Computed values

MoCrLaCaO6 (space group Pc) by r2SCAN+U and HSE06 (remark: signs depend on the cell's orientation) -> piezoelectric constant e31 -0.06 C m⁻², piezoelectric constant e32 -0.04 C m⁻², piezoelectric constant e33 0.05 C m⁻², piezoelectric constant e35 0.04 C m⁻²
ZnCu2SiTeS3 (space group Cm) by DFT-r2SCAN (remark: signs depend on the cell's orientation) -> piezoelectric constant e11 -0.03 C m⁻², piezoelectric constant e12 -0.02 C m⁻², piezoelectric constant e13 -0.07 C m⁻², piezoelectric constant e15 0.07 C m⁻², piezoelectric constant e24 -0.04 C m⁻², piezoelectric constant e26 -0.01 C m⁻²
ScGeTaO6 (space group P42nm) by DFT-r2SCAN (remark: signs depend on the cell's orientation) -> piezoelectric constant e15 0.70 C m⁻², piezoelectric constant e31 0.67 C m⁻², piezoelectric constant e33 0.25 C m⁻²
Ge8Te7Se (space group R3m) by r2SCAN+rVV10 and r2SCAN (remark: signs depend on the cell's orientation) -> piezoelectric constant e15 -2.53 C m⁻², piezoelectric constant e22 0.83 C m⁻², piezoelectric constant e31 0.23 C m⁻², piezoelectric constant e33 -1.79 C m⁻²
Ca3SeO10Te2 (space group P21) by DFT-r2SCAN (remark: signs depend on the cell's orientation) -> piezoelectric constant e14 0.12 C m⁻², piezoelectric constant e16 0.19 C m⁻², piezoelectric constant e21 0.21 C m⁻², piezoelectric constant e22 0.01 C m⁻², piezoelectric constant e23 0.09 C m⁻², piezoelectric constant e25 0.01 C m⁻²
LaKSiS4 (space group P21) by r2SCAN+rVV10 and r2SCAN (remark: signs depend on the cell's orientation) -> piezoelectric constant e14 -0.01 C m⁻², piezoelectric constant e16 -0.04 C m⁻², piezoelectric constant e21 0.29 C m⁻², piezoelectric constant e22 1.21 C m⁻², piezoelectric constant e23 -0.01 C m⁻², piezoelectric constant e25 -0.04 C m⁻²
GaZn3AgS5 (space group P1) by DFT-r2SCAN (remark: signs depend on the cell's orientation) -> piezoelectric constant e21 0.01 C m⁻², piezoelectric constant e22 0.00 C m⁻², piezoelectric constant e23 0.00 C m⁻², piezoelectric constant e24 -0.01 C m⁻², piezoelectric constant e25 0.00 C m⁻², piezoelectric constant e26 0.11 C m⁻²
Pb2Se5 (space group P1) by r2SCAN+rVV10 and r2SCAN (remark: signs depend on the cell's orientation) -> piezoelectric constant e31 1.02 C m⁻², piezoelectric constant e32 0.78 C m⁻², piezoelectric constant e33 -0.08 C m⁻², piezoelectric constant e34 0.16 C m⁻², piezoelectric constant e35 0.42 C m⁻², piezoelectric constant e36 -0.08 C m⁻²
V4O13As2 (space group P1) by r2SCAN and HSE06 (remark: signs depend on the cell's orientation) -> piezoelectric constant e21 0.18 C m⁻², piezoelectric constant e22 -0.15 C m⁻², piezoelectric constant e23 -0.15 C m⁻², piezoelectric constant e24 0.12 C m⁻², piezoelectric constant e25 -0.20 C m⁻², piezoelectric constant e26 -0.03 C m⁻²
Bi2OSe2 (space group Cmc21) by r2SCAN+rVV10 and r2SCAN (remark: signs depend on the cell's orientation) -> piezoelectric constant e15 -1.11 C m⁻², piezoelectric constant e24 -0.20 C m⁻², piezoelectric constant e31 -0.74 C m⁻², piezoelectric constant e32 -0.16 C m⁻², piezoelectric constant e33 -1.30 C m⁻²
BiBa4AsO (space group I4mm) by r2SCAN+rVV10 and r2SCAN (remark: signs depend on the cell's orientation) -> piezoelectric constant e15 0.08 C m⁻², piezoelectric constant e31 -0.04 C m⁻², piezoelectric constant e33 0.31 C m⁻²
rhombohedral PbCsF3 by DFT-r2SCAN (remark: signs depend on the cell's orientation) -> piezoelectric constant e15 0.34 C m⁻², piezoelectric constant e22 0.61 C m⁻², piezoelectric constant e31 0.59 C m⁻², piezoelectric constant e33 0.05 C m⁻²
Cu2AgPS4 (space group Pmn21) by DFT-r2SCAN (remark: signs depend on the cell's orientation) -> piezoelectric constant e15 0.14 C m⁻², piezoelectric constant e24 0.09 C m⁻², piezoelectric constant e31 0.17 C m⁻², piezoelectric constant e32 0.12 C m⁻², piezoelectric constant e33 -0.29 C m⁻²
AlPSe3S (space group P1) by r2SCAN+rVV10 and r2SCAN (remark: signs depend on the cell's orientation) -> piezoelectric constant e31 -0.11 C m⁻², piezoelectric constant e32 0.14 C m⁻², piezoelectric constant e33 0.04 C m⁻², piezoelectric constant e34 0.02 C m⁻², piezoelectric constant e35 0.03 C m⁻², piezoelectric constant e36 0.14 C m⁻²
CoW2Cl10 (space group Cc) by r2SCAN+U+rVV10 and HSE06 (remark: signs depend on the cell's orientation) -> piezoelectric constant e31 -0.01 C m⁻², piezoelectric constant e32 -0.01 C m⁻², piezoelectric constant e33 0.00 C m⁻², piezoelectric constant e35 0.00 C m⁻²
BiMgSr2Sb (space group Cmc21) by r2SCAN+rVV10 and r2SCAN (remark: signs depend on the cell's orientation) -> piezoelectric constant e15 -0.01 C m⁻², piezoelectric constant e24 -0.24 C m⁻², piezoelectric constant e31 0.09 C m⁻², piezoelectric constant e32 -0.42 C m⁻², piezoelectric constant e33 0.46 C m⁻²
SnHfSi2O7 (space group C2) by DFT-r2SCAN (remark: signs depend on the cell's orientation) -> piezoelectric constant e14 -2.61 C m⁻², piezoelectric constant e16 1.31 C m⁻², piezoelectric constant e21 -0.01 C m⁻², piezoelectric constant e22 -0.20 C m⁻², piezoelectric constant e23 -0.10 C m⁻², piezoelectric constant e25 -0.26 C m⁻²
Ag(O2)F (space group C2221) by r2SCAN and HSE06 (remark: signs depend on the cell's orientation) -> piezoelectric constant e14 -0.53 C m⁻², piezoelectric constant e25 -0.04 C m⁻², piezoelectric constant e36 -0.50 C m⁻²
AlInCu2SeS3 (space group P1) by DFT-r2SCAN (remark: signs depend on the cell's orientation) -> piezoelectric constant e11 -0.01 C m⁻², piezoelectric constant e12 0.00 C m⁻², piezoelectric constant e13 -0.03 C m⁻², piezoelectric constant e14 0.17 C m⁻², piezoelectric constant e15 -0.01 C m⁻², piezoelectric constant e16 -0.04 C m⁻²
BeAg2SiTe4 (space group I-4) by r2SCAN+rVV10 and r2SCAN (remark: signs depend on the cell's orientation) -> piezoelectric constant e14 0.15 C m⁻², piezoelectric constant e15 0.00 C m⁻², piezoelectric constant e31 -0.02 C m⁻², piezoelectric constant e36 -0.07 C m⁻²
La2BiO5 (space group C2) by DFT-r2SCAN (remark: signs depend on the cell's orientation) -> piezoelectric constant e34 -0.10 C m⁻², piezoelectric constant e36 0.19 C m⁻²
Mo3VSe8 (space group P-6m2) by PBEsol+U (remark: signs depend on the cell's orientation) -> piezoelectric constant e22 0.17 C m⁻²
Cu3La3Sb4 (space group I-43d) by DFT-r2SCAN (remark: signs depend on the cell's orientation) -> piezoelectric constant e14 -0.41 C m⁻²
La4NS3Cl3 (space group P63mc) by DFT-r2SCAN (remark: signs depend on the cell's orientation) -> piezoelectric constant e15 0.15 C m⁻², piezoelectric constant e31 0.12 C m⁻², piezoelectric constant e33 -0.34 C m⁻²